| Crystal | Symmetry | Functional | Remark | Result |
|---|---|---|---|---|
| K3Am(PO4)2 | P2_1/m | DFT (r2SCAN) | - | magnetic polarization J 0.35 T |
| Pd7Ga | Fm-3m | DFT (r2SCAN) | - | ⟨V_Bader⟩(Pd) 15.1 Å^3; ⟨V_Bader⟩(Ga) 12.1 Å^3 |
| Ti2CoIr2AgAl2 | P-4m2 | DFT (r2SCAN) | - | shortest Ti–Co bond length 2.61 Å; shortest Ti–Ir bond length 2.61 Å; shortest Co–Al bond length 2.62 Å; shortest Ir–Al bond length 2.62 Å; shortest Ag–Al bond length 2.69 Å |
| SrAu6Ga2 | C2/m | DFT (r2SCAN) | - | Bader partial charge averaged over Sr sites 1.50 e; Bader partial charge averaged over Au sites -0.44 e; Bader partial charge averaged over Ga sites 0.56 e |
| ordered In0.8Ga0.2Br | I4/m | r2SCAN + SOC | - | energy separation of the spin-split valence bands 0.00 meV; spin-splitting parameter α of the valence band 0.00 eV Å; conduction-band spin splitting 0.00 meV; spin-splitting coefficient α for conduction electrons 0.00 eV Å |
| C12H10O2 | P2_1/c | r2SCAN+rVV10 shifted to the HSE06 gap | - | refractive index n (λ → ∞) 1.85; ε_∞ 3.43; refractive index at 589 nm 1.96; optical anisotropy Δn in the long-wavelength limit 0.488; Δn(589 nm) 0.601; Abbe number (ν_d) 8.9 |
| MgTiZn2 | P4/mmm | DFT (r2SCAN) | - | magnetization M 0.25 μ_B/atom |
| Zr2RuB6 | Pbam | DFT (r2SCAN) | - | imaginary dielectric function ε_2 (interband only) at 0.5 eV 79; imaginary dielectric function ε_2 (interband only) at 0.75 eV 54; imaginary dielectric function ε_2 (interband only) at 1 eV 46; imaginary dielectric function ε_2 (interband only) at 1.25 eV 26; imaginary dielectric function ε_2 (interband only) at 1.5 eV 21; imaginary dielectric function ε_2 (interband only) at 2 eV 17 |
| K3Mg20In14 | Pm-3m | DFT (r2SCAN) | - | K 3p PDOS per atom integrated over occupied states 6.0; occupied K 3p band centre relative to E_F -15.22 eV; In 5s PDOS per atom integrated over occupied states 1.4; occupied In 5s band centre relative to E_F -5.86 eV; In 5p PDOS per atom integrated over occupied states 3.3; occupied In 5p band centre relative to E_F -2.34 eV |
| Mg3Pd2 | R-3 | DFT (r2SCAN) | - | mean atomic volume 17.9 Å3/atom |
| SrAg3Ge | I4mm | DFT (r2SCAN) | - | Ag 4d PDOS per atom integrated over occupied states 9.8; occupied Ag 4d band centre relative to E_F -5.01 eV; Ge 4s PDOS per atom integrated over occupied states 1.6; occupied Ge 4s band centre relative to E_F -8.67 eV; Ge 4p PDOS per atom integrated over occupied states 3.7; occupied Ge 4p band centre relative to E_F -2.58 eV |
| HfIrPdGa | I-4m2 | DFT (r2SCAN) | - | imaginary dielectric function ε_2 (interband only) at 0.5 eV 35; imaginary dielectric function ε_2 (interband only) at 0.75 eV 40; imaginary dielectric function ε_2 (interband only) at 1 eV 28; imaginary dielectric function ε_2 (interband only) at 1.25 eV 26; imaginary dielectric function ε_2 (interband only) at 1.5 eV 33; imaginary dielectric function ε_2 (interband only) at 2 eV 28 |
| Sr3Fe2RhO9 | P4/mmm | DFT (r2SCAN) | - | mean Fe spin magnetic moment including the spin polarization it induces 4.82 Bohr magnetons |
| ordered LiHf0.5Ti0.5RhGe | P-4m2 | DFT (r2SCAN) | - | VB1–VB2 splitting 0.03 eV |
| SrPtZn | Pnma | DFT (r2SCAN) | - | incompressibility 73 GPa |
| Hf2BiSb | P4mm | DFT (r2SCAN) | - | unscreened Drude plasma frequency ħω_p 4.33 eV; smallest principal Drude plasma energy ħω_p 3.71 eV; lowest volume plasmon energy E_p 16.94 eV; percentage of solar radiation absorbed by an opaque slab 50 %; luminous transmittance T_lum for a 10 nm thin film 27 %; spectral extent of optical hyperbolicity 0.00 eV |
| La5BiSb4 | Immm | r2SCAN+rVV10 | - | mean atomic volume 35.1 Å3/atom |
| Y6RhSe3S2 | C2/m | DFT (r2SCAN) | - | spectral extent of optical hyperbolicity 0.00 eV; average interband dielectric loss factor ε″ over the 800–2500 nm band 25 |
| CaPdIn | P-62m | DFT (r2SCAN) | metallic, and in good metals electrons carry most of the heat | bulk/shear modulus ratio 3.11; v_l 3.91 km s⁻¹; S-wave velocity V_S 1.85 km s⁻¹; mean sound velocity v_m 2.09 km s⁻¹; Debye temperature 220 K; κ_ph,min 0.53 W/m·K |
| La2CuInS5 | Cmc2_1 | DFT (r2SCAN) | - | hole effective mass along the a axis 0.40 mₑ; c-axis hole effective mass 1.3 mₑ; m_h* (∥ b) 22 mₑ |
| Sr4LaMn5O15 | C2/m | r2SCAN+U | - | incompressibility 182 GPa |
| CaZrSb | P4/nmm | r2SCAN+rVV10 | - | ⟨V_Bader⟩(Ca) 15.0 Å^3; ⟨V_Bader⟩(Zr) 21.5 Å^3; ⟨V_Bader⟩(Sb) 42.8 Å^3 |
| ZrTi2Ni4Sb4 | I-42m | DFT (r2SCAN) | - | bulk/shear modulus ratio 1.80; v_l 5.41 km s⁻¹; S-wave velocity V_S 3.06 km s⁻¹; mean sound velocity v_m 3.40 km s⁻¹; Debye temperature 380 K; κ_ph,min 0.90 W/m·K |
| ordered CuGaTe0.5S1.5 | C2 | r2SCAN + SOC | - | energy separation between the VBM and the split-off band 0.11 eV; energy separation of the spin-split valence bands 4 meV; spin-splitting parameter α of the valence band 0.33 eV Å; conduction-band spin splitting 4 meV; spin-splitting coefficient α for conduction electrons 0.32 eV Å |